DFT results

When a surface Si atom (bonded to Cl and 2 Si, and to C of the adsorbate; 1.9 Å below the adsorbate-free surface's top heavy atom; one of 2 alike) beside reacted CF2 (inserted into a surface Si-Si bond) on (2×1)-reconstructed Si(100) surface with each dimer atom capped by one Cl (coverage 0.85 per nm²) is calculated with PBEsol ΔSCF on r²SCAN+rVV10 geometries (remark: other products may be lower), the Si 2p3/2 binding energy (referenced to the vacuum level of the adsorbate-free surface, calibrated to one measured line) is 105.85 eV and the Si 2p3/2 relative binding energy (substrate line set to zero) is 0.84 eV. We ran r²SCAN ΔSCF on r²SCAN+rVV10 geometries on a surface Si atom (bonded to 3 O, and to Cl of the adsorbate; 1.5 Å below the adsorbate-free surface's top heavy atom) beside reacted HfCl4 (split into Cl3Hf (on O) and Cl (on Si)) on amorphous SiO₂ after drying, with 1.4 free OH/nm² and exposed, strained Si centers (coverage 0.69 per nm²) (remark: its lab check passed, but had no case like this; one small patch, and a learned potential made the glass; the surface is metastable, as it has a lower form; other products may be lower) and found that its Si 2p3/2 binding energy (referenced to the vacuum level of the adsorbate-free surface, calibrated to one measured line) is 109.17 eV, its Si 2p3/2 relative binding energy (substrate line set to zero) is 0.36 eV, its initial-state component of the Si 2p3/2 binding energy shift with respect to the substrate line is 0.48 eV and its final-state (screening) contribution to the Si 2p3/2 binding energy shift from the substrate line is -0.12 eV.